| Crystal | Symmetry | Method | Permittivity at 633 nm (ε1) | Permittivity at 633 nm (ε2) |
|---|---|---|---|---|
| hexagonal Re₇B₃ | P6₃mc | r²SCAN | 1.4 | 31 |
| tetragonal La₂NiPt₃Sb₄ | P4̄m2 | r²SCAN | 0.90 | 18 |
| Mg6ZnIn | P-6m2 | r²SCAN | -33 | 20 |
| monoclinic Y₂AuGa₂ | C2/m | r²SCAN | -3.6 | 15 |
| monoclinic Y₃Zn₄Si₂ | C2/m | r²SCAN | -1.2 | 15 |
| monoclinic Ta₃Nb₄Au₂ | C2/m | r²SCAN | -6.0 | 25 |
| La2YSb3 | P-3m1 | r²SCAN+rVV10 | 9.0 | 10 |
| orthorhombic MgPtZn | Cmcm | r²SCAN | -14 | 11 |
| trigonal Hf₂Rh₃Zn | P3̄m1 | r²SCAN | 0.76 | 13 |
| BaAg2Bi2O6 | C2/m | r²SCAN | 3.7 | 1.6 |
| rhombohedral Ca₃Pt₇Ga₂ | R3̄m | r²SCAN | -5.6 | 21 |
| rhombohedral Fe₂Ir₃ | R3̄m | r²SCAN | -16 | 30 |
| tetragonal Sr₂Au₄Ga₃Si | P4̄m2 | r²SCAN | -11 | 18 |
| tetragonal Y₂PdIn | P4/mmm | r²SCAN | 0.43 | 16 |
| CrPt2Sn4 | R-3m | r²SCAN | 2.0 | 19 |
| triclinic Mg₄In₇Sn | P1̄ | r²SCAN | -41 | 21 |